Calculated properties

Compound	Space group	Case	Theory	Result
CaFe2F10	Pc	-	r2SCAN+U shifted to the HSE06 gap	refractive index in the long-wavelength limit 1.64; optical permittivity ε_opt 2.67; optical constant n at 589 nm 1.68; long-wavelength birefringence 0.165; birefringence (λ = 589 nm) 0.184; Abbe number (ν_d) 17
La6NiTe2	P-62m	-	r2SCAN+rVV10	magnetic moment per atom 0.07 Bohr magnetons per atom
CaZr2Pd9	P4/mmm	-	r²SCAN	real part of the dielectric function at 633 nm 25; imaginary part of the dielectric function at 633 nm 36
V2RuGa	Immm	99Ru Mössbauer spectrum	r²SCAN	Ru isomer shift relative to Ru metal -0.18 mm/s; ruthenium nuclear quadrupole coupling e²Qq 0.62 mm/s; V_zz at the Ru nucleus 8.04 ×10²¹ V/m²; EFG asymmetry (Ru) 0.18